Simulation summary

At the r2SCAN+rVV10 level, the reaction Ru(tmm)(CO)3 → C7H5O3Ru* + H* (by C-H scission, on the surface's metal atoms; Ru(tmm)(CO)3 = tricarbonyl(trimethylenemethane)ruthenium) on Mo(110) + (2×1)-O(3-fold hollow) at θ = 1/2 (in-plane cell area 1.12 nm²) (remark: this method missed its lab check on barriers; the saddle may be that of another motion) shows a transition-state energy (relative to the separated reactants) of 0.04 eV. According to rev-vdW-DF2//r2SCAN+rVV10, the reaction O-[C6H11]* + MoO2Cl2 → O-MoOCl2(O[C6H11])* at a full inhibitor layer of 3-hexyne (bound by hexyne + H* → C6H11*; 2.7 per nm²), less one molecule per cell, on a-WO₃ surface (4.1 OH nm⁻²) representing the native oxide of tungsten (in-plane cell area 1.46 nm²) (remark: not checked against measurements; one patch of a glass that a learned potential made) has a transition-state energy (relative to the separated reactants) of 1.60 eV, an activation barrier (from the adsorbed state) of 2.05 eV and a reaction energy (from the separated reactants to the adsorbed products) of -0.14 eV.